DFT results

gaseous Ir(OAc), name: (acetato)iridium | ωB97M-V//ωB97X-D3(BJ) (remark: a ground state's spin is unsure) | Ir 5d contribution to the orbital occupied by the extra electron in the rearranged anion 90 % | O 2p contribution to the orbital occupied by the extra electron in the rearranged anion 8 % | √⟨r²⟩ for the orbital holding the added electron in the rearranged anion 1.3 Å